First-principles data

BaMg$_4$In$_8$ (C2/m, No. 12), neutral vacant Mg site, 26 atoms per supercell, pure elements as reference by MS1 (remark: doubtful: it includes the strain energy of another functional's geometry) → defect formation enthalpy ΔH$_f$ 0.61 eV
LaTiO$_3$ (R-3c, No. 167), F replacing O, 1 in every 18 substituted by SevenNet-l3i5 (machine-learned potential) → ΔE$_{sub}$ 0.74 eV
ordered In$_{0.6}$Al$_{0.4}$N (I-4m2, No. 119), neutral vacant Al site, 50 atoms per supercell, pure elements as reference by r²SCAN → defect formation enthalpy ΔH$_f$ 8.94 eV
ZrS2 (C2/m), neutral S-on-Zr antisite (site 2 of 2), 36-atom cell, S-rich by GGA-PBEsol (remark: doubtful: it relaxed to a cell whose proportions differ from the given one's by over 8%) → defect formation enthalpy ΔH$_f$ 1.67 eV
Y$_4$Ir$_2$Pd (R-3m, No. 166) by PET-MAD-S 1.6 (machine-learned potential) (remark: without LO-TO splitting) → highest optical phonon frequency at Γ 181 1/cm
Y$_4$RuIr$_2$ (R-3m, No. 166) by rev-vdW-DF2 → near-Fermi-level density of states (DOS, window half-width ≈ 0.4 eV) 0.542 states/eV per atom
Li$_2$PbGeSe$_4$ (I-42m, No. 121), neutral Pb-on-Se antisite defect, 32 atoms per supercell, pure elements as reference by HSE (remark: doubtful: it includes the strain energy of another functional's geometry) → defect formation enthalpy ΔH$_f$ 2.82 eV
ordered Hf$_{0.75}$Ti$_{0.25}$Se$_2$ (P-3m1, No. 164) by N12 (remark: doubtful: it includes the strain energy of another functional's geometry) → enthalpy of mixing ΔH$_{mix}$ from the P-3m1 end members HfSe$_2$ and TiSe$_2$ 13.79 meV/atom
LuF$_3$ (Pm-3m, No. 221), Cl replacing F, 1 in every 24 substituted by r²SCAN+rVV10 → ΔE$_{sub}$ 2.34 eV
ordered Cs$_{0.5}$Rb$_{1.5}$CdSnTe$_4$ (P222, No. 16) by PET-MAD-S 1.6+D3(BJ) (machine-learned potential) → VRH shear modulus G 12.28 GPa, Hill-averaged Young's modulus 30.61 GPa, maximum zone-centre phonon frequency ω$_{max}$ of the modelled cell 195.0 1/cm, enthalpy of mixing ΔH$_{mix}$ from the I-42m end members Rb$_2$CdSnTe$_4$ and Cs$_2$CdSnTe$_4$ 2.163 meV/atom, Poisson's ratio (Hill) 0.246, isotropic aggregate V$_P$ 2.620 km/s
PdAuSn (I4mm), (110) surface, 7.5 Å film by r²SCAN → nearest-neighbor distance averaged over all atoms 2.771 Å, height difference between the highest and lowest nuclei in the film 5.219 Å, shortest interatomic distance 2.726 Å
MnAl$_5$ (P2$_1$/m, No. 11) by rMGGAC → near-Fermi-level density of states (DOS, window half-width ≈ 0.4 eV) 0.578 states/eV per atom